When an extra Br atom in amorphous Ti37Al27C36 (mean over cells) is calculated with r2SCAN meta-GGA (remark: not checked against measurements; a most stable site has a host atom moved to another place, and a lower one may have been missed; a site's energy may be too low, if the glass itself settled; the chain of hops may not join up in DFT; the glass itself settled at a site, which makes this unsure; a learned potential made the glass), the ΔZPE of the diffusion activation energy is -0.01 eV.

We ran r2SCAN meta-GGA on an additional Ar atom in a-Ta4N5 (mean over cells) (remark: not checked against measurements; a cell of the glass isn't fully settled; the settled glass's own saddles weren't calculated, which makes the barrier unsure; a most stable site has a host atom moved to another place, and a lower one may have been missed; leaves out a cell with no converged saddle; a learned potential made the glass) and found that its ΔZPE of the diffusion activation energy is 0.00 eV.